First-principles data

intermetallic Y₁₀In₃Bi₃ (P6̄2m) (wavelength: 633, thickness: 10) was studied in GGA-PBEsol, where its smallest principal plasma frequency ħω_p equals 1.33 eV, its middle principal plasma frequency normalised by the highest equals 1, its reflectance R at λ = 633 nm equals 49 %, its Q_LSP (−ε′/ε″) at 633 nm equals 0.00, its L* equals 75 and its a* (CIE 1976 L*a*b*) equals -1.
L21 AgAuZn₂ (wavelength: 633, thickness: 10) was studied in r²SCAN, where its smallest principal plasma frequency ħω_p equals 9.30 eV, its middle principal plasma frequency normalised by the highest equals 1, its reflectance R at λ = 633 nm equals 93 %, its Q_LSP (−ε′/ε″) at 633 nm equals 7.08, its L* equals 84 and its a* (CIE 1976 L*a*b*) equals 24.
palladium telluride (Pd₅Te₂) (C2/m) was studied in r²SCAN, where its smallest principal plasma frequency ħω_p equals 3.09 eV, its middle principal plasma frequency normalised by the highest equals 0.94 and its ⟨ε_2^inter⟩ (λ = 800–2500 nm) equals 37.7.
Within r²SCAN, Bi2IrO6 (P42/mnm) is found to have a smallest principal plasma frequency ħω_p of 1.05 eV, a middle principal plasma frequency normalised by the highest of 0.87, a flat-surface absorptance averaged over the solar spectrum of 65 %, a visible light transmittance of a film 10 nm thick of 71 %, a Q_LSP (−ε′/ε″) at 633 nm of 0.00 and a reflectance R at λ = 633 nm of 14 %.
Within r²SCAN, nickel oxide (Ni₁₅O₁₆) (R3̄m) is found to have a smallest principal plasma frequency ħω_p of 0.67 eV, a middle principal plasma frequency normalised by the highest of 1, a flat-surface absorptance averaged over the solar spectrum of 76 %, a visible light transmittance of a film 10 nm thick of 76 %, a Q_LSP (−ε′/ε″) at 633 nm of 0.00 and a reflectance R at λ = 633 nm of 22 %.
Rb3Ga2As2 (Immm) (wavelength: 1550, thickness: 10) was studied in r²SCAN, where its smallest principal plasma frequency ħω_p equals 0.17 eV, its middle principal plasma frequency normalised by the highest equals 0.66, its energy width ΔE of the transparent range above the lowest plasmon resonance equals 1.05 eV, its reflectance R at λ = 1550 nm equals 16 %, its Q_LSP (−ε′/ε″) at 1550 nm equals 0.00 and its L* equals 60.
Within r²SCAN, intermetallic Cu₇Zn₉ (Pm3̄m) (wavelength: 633, thickness: 10) is found to have a smallest principal plasma frequency ħω_p of 9.43 eV, a middle principal plasma frequency normalised by the highest of 1, an energy width ΔE of the transparent range above the lowest plasmon resonance of 0.00 eV, a reflectance R at λ = 633 nm of 95 %, a Q_LSP (−ε′/ε″) at 633 nm of 10.30 and a L* of 88.
Within GGA-PBEsol, neodymium cobalt germanide (NdCo₂Ge₂) (I4/mmm) (wavelength: 633, thickness: 10) is found to have a smallest principal plasma frequency ħω_p of 3.15 eV, a middle principal plasma frequency normalised by the highest of 0.64, a reflectance R at λ = 633 nm of 46 %, a Q_LSP (−ε′/ε″) at 633 nm of 0.00, a L* of 71 and an a* (CIE 1976 L*a*b*) of 6.
Within r2SCAN+rVV10, palladium germanide (PdGe₂) (Pnnm) (wavelength: 380, thickness: 10) is found to have a smallest principal plasma frequency ħω_p of 4.49 eV, a middle principal plasma frequency normalised by the highest of 0.74, a reflectance R at λ = 380 nm of 61 %, a Q_LSP (−ε′/ε″) at 380 nm of 0.26, a L* of 78 and an a* (CIE 1976 L*a*b*) of -2.
Within GGA-PBEsol, full-Heusler Ni₂HfSn (wavelength: 555, thickness: 200) is found to have a smallest principal plasma frequency ħω_p of 4.11 eV, a middle principal plasma frequency normalised by the highest of 1, a reflectance R at λ = 555 nm of 46 %, a Q_LSP (−ε′/ε″) at 555 nm of 0.00, a L* of 73.1 and an a* (CIE 1976 L*a*b*) of 3.
Sc3Ni4Si4 (Immm) was studied in r2SCAN+rVV10, where its smallest principal plasma frequency ħω_p equals 2.12 eV, its middle principal plasma frequency normalised by the highest equals 0.80 and its Q_LSP (−ε′/ε″) at 633 nm equals 0.00.
Within r²SCAN, magnesium hafnium nitride (MgHf₅N₆) (C2/m) is found to have a smallest principal plasma frequency ħω_p of 5.06 eV, a middle principal plasma frequency normalised by the highest of 0.90, a flat-surface absorptance averaged over the solar spectrum of 26 %, a visible light transmittance of a film 200 nm thick of 0.00 %, a Q_LSP (−ε′/ε″) at 555 nm of 2.58 and a reflectance R at λ = 555 nm of 80 %.
ScRu6P4 (P-6m2) (wavelength: 633, thickness: 10) was studied in r²SCAN, where its smallest principal plasma frequency ħω_p equals 2.06 eV, its middle principal plasma frequency normalised by the highest equals 0.47, its reflectance R at λ = 633 nm equals 52 %, its Q_LSP (−ε′/ε″) at 633 nm equals 0.00, its L* equals 78 and its a* (CIE 1976 L*a*b*) equals 0.00.
Within r²SCAN, yttrium tin telluride (Y₄SnTe₃) (Cmmm) (wavelength: 300, thickness: 10) is found to have a smallest principal plasma frequency ħω_p of 4.37 eV, a middle principal plasma frequency normalised by the highest of 0.97, a reflectance R at λ = 300 nm of 32 %, a Q_LSP (−ε′/ε″) at 300 nm of 0.00, a L* of 64 and an a* (CIE 1976 L*a*b*) of -2.
intermetallic La₃Hg₁₃ (Amm2) (wavelength: 350, thickness: 10) was studied in GGA-PBEsol, where its smallest principal plasma frequency ħω_p equals 3.06 eV, its middle principal plasma frequency normalised by the highest equals 0.92, its reflectance R at λ = 350 nm equals 57 %, its Q_LSP (−ε′/ε″) at 350 nm equals 0.66, its L* equals 82 and its a* (CIE 1976 L*a*b*) equals 3.
3R-NbSe₂ was studied in r²SCAN, where its smallest principal plasma frequency ħω_p equals 1.30 eV, its middle principal plasma frequency normalised by the highest equals 1, its flat-surface absorptance averaged over the solar spectrum equals 67 %, its visible light transmittance of a film 10 nm thick equals 51 %, its Q_LSP (−ε′/ε″) at 633 nm equals 0.00 and its reflectance R at λ = 633 nm equals 30 %.
terbium cobalt germanide (Tb₂Co₃Ge₅) (Ibam) (wavelength: 633, thickness: 10) was studied in GGA-PBEsol, where its smallest principal plasma frequency ħω_p equals 2.30 eV, its middle principal plasma frequency normalised by the highest equals 0.92, its reflectance R at λ = 633 nm equals 45 %, its Q_LSP (−ε′/ε″) at 633 nm equals 0.00, its L* equals 74 and its a* (CIE 1976 L*a*b*) equals -2.
Within GGA-PBEsol, CaMg4Ir (Pmma) (wavelength: 633, thickness: 10) is found to have a smallest principal plasma frequency ħω_p of 2.82 eV, a middle principal plasma frequency normalised by the highest of 0.96, a reflectance R at λ = 633 nm of 65 %, a Q_LSP (−ε′/ε″) at 633 nm of 0.86, a L* of 80 and an a* (CIE 1976 L*a*b*) of 5.
Tm5S7 (C2/m) was studied in r2SCAN+rVV10, where its smallest principal plasma frequency ħω_p equals 1.01 eV, its middle principal plasma frequency normalised by the highest equals 0.48, its flat-surface absorptance averaged over the solar spectrum equals 76 %, its visible light transmittance of a film 10 nm thick equals 86 %, its Q_LSP (−ε′/ε″) at 633 nm equals 0.00 and its reflectance R at λ = 633 nm equals 15 %.
titanium tantalum nitride (TiTa₃N₄) (Pm3̄m) was studied in r²SCAN, where its smallest principal plasma frequency ħω_p equals 10.35 eV, its middle principal plasma frequency normalised by the highest equals 1, its flat-surface absorptance averaged over the solar spectrum equals 9 %, its visible light transmittance of a film 10 nm thick equals 35 %, its Q_LSP (−ε′/ε″) at 633 nm equals 4.08 and its reflectance R at λ = 633 nm equals 91 %.
intermetallic Sc₅MgIn₃ (P6₃/mcm) (wavelength: 633, thickness: 10) was studied in GGA-PBEsol, where its smallest principal plasma frequency ħω_p equals 1.63 eV, its middle principal plasma frequency normalised by the highest equals 0.57, its reflectance R at λ = 633 nm equals 48 %, its Q_LSP (−ε′/ε″) at 633 nm equals 0.00, its L* equals 74 and its a* (CIE 1976 L*a*b*) equals 0.00.
Within r²SCAN, scandium hafnium nitride (ScHf₃N₄) (Cmmm) is found to have a smallest principal plasma frequency ħω_p of 7.32 eV, a middle principal plasma frequency normalised by the highest of 0.94, a flat-surface absorptance averaged over the solar spectrum of 13 %, a visible light transmittance of a film 10 nm thick of 75 %, a Q_LSP (−ε′/ε″) at 633 nm of 10.15 and a reflectance R at λ = 633 nm of 95 %.
yttrium copper silicide (Y₃Cu₄Si₄) (Immm) (wavelength: 1550, thickness: 10) was studied in r²SCAN, where its smallest principal plasma frequency ħω_p equals 2.43 eV, its middle principal plasma frequency normalised by the highest equals 0.76, its reflectance R at λ = 1550 nm equals 55 %, its Q_LSP (−ε′/ε″) at 1550 nm equals 0.00, its L* equals 74 and its a* (CIE 1976 L*a*b*) equals 2.
Within r2SCAN+rVV10, Sc4TiN5 (I4/mmm) is found to have a smallest principal plasma frequency ħω_p of 2.42 eV, a middle principal plasma frequency normalised by the highest of 1, a flat-surface absorptance averaged over the solar spectrum of 64 %, a visible light transmittance of a film 10 nm thick of 63 %, a Q_LSP (−ε′/ε″) at 633 nm of 0.00 and a reflectance R at λ = 633 nm of 20 %.
intermetallic Ta₅W₁₁ (Pm) (wavelength: 633, thickness: 10) was studied in GGA-PBEsol, where its smallest principal plasma frequency ħω_p equals 6.68 eV, its middle principal plasma frequency normalised by the highest equals 0.99, its reflectance R at λ = 633 nm equals 60 %, its Q_LSP (−ε′/ε″) at 633 nm equals 0.12, its L* equals 80 and its a* (CIE 1976 L*a*b*) equals 1.
titanium phosphide (TiP) (Fm3̄m) (wavelength: 633, thickness: 10) was studied in r²SCAN, where its smallest principal plasma frequency ħω_p equals 5.80 eV, its middle principal plasma frequency normalised by the highest equals 1, its reflectance R at λ = 633 nm equals 52 %, its Q_LSP (−ε′/ε″) at 633 nm equals 0.07, its L* equals 73 and its a* (CIE 1976 L*a*b*) equals 4.
Within GGA-PBEsol, Sb1 Sc6 Se5 (C2/m) (wavelength: 633, thickness: 10) is found to have a smallest principal plasma frequency ħω_p of 3.48 eV, a middle principal plasma frequency normalised by the highest of 0.97, a reflectance R at λ = 633 nm of 29 %, a Q_LSP (−ε′/ε″) at 633 nm of 0.00, a L* of 62 and an a* (CIE 1976 L*a*b*) of 0.00.
Within GGA-PBEsol, intermetallic HfPdCuIn (F4̄3m) (wavelength: 555, thickness: 200) is found to have a smallest principal plasma frequency ħω_p of 4.18 eV, a middle principal plasma frequency normalised by the highest of 1, a reflectance R at λ = 555 nm of 40 %, a Q_LSP (−ε′/ε″) at 555 nm of 0.00, a L* of 70.4 and an a* (CIE 1976 L*a*b*) of 6.
intermetallic HoAu₃Al₇ (R3̄c) (wavelength: 633, thickness: 10) was studied in GGA-PBEsol, where its smallest principal plasma frequency ħω_p equals 2.36 eV, its middle principal plasma frequency normalised by the highest equals 1, its reflectance R at λ = 633 nm equals 61 %, its Q_LSP (−ε′/ε″) at 633 nm equals 0.00, its L* equals 82 and its a* (CIE 1976 L*a*b*) equals 0.00.
intermetallic ZrRhCu (Cmcm) (wavelength: 633, thickness: 10) was studied in GGA-PBEsol, where its smallest principal plasma frequency ħω_p equals 3.71 eV, its middle principal plasma frequency normalised by the highest equals 0.99, its reflectance R at λ = 633 nm equals 55 %, its Q_LSP (−ε′/ε″) at 633 nm equals 0.00, its L* equals 78 and its a* (CIE 1976 L*a*b*) equals 1.
Within r²SCAN, intermetallic Li₂PdAl (F4̄3m) (wavelength: 633, thickness: 10) is found to have a smallest principal plasma frequency ħω_p of 7.63 eV, a middle principal plasma frequency normalised by the highest of 1, a reflectance R at λ = 633 nm of 87 %, a Q_LSP (−ε′/ε″) at 633 nm of 3.42, a L* of 93 and an a* (CIE 1976 L*a*b*) of -3.
Within GGA-PBEsol, strontium nickel silicide (Sr₂NiSi) (R3m) (wavelength: 555, thickness: 200) is found to have a smallest principal plasma frequency ħω_p of 0.79 eV, a middle principal plasma frequency normalised by the highest of 1, a reflectance R at λ = 555 nm of 50 %, a Q_LSP (−ε′/ε″) at 555 nm of 0.50, a L* of 75.8 and an a* (CIE 1976 L*a*b*) of 0.00.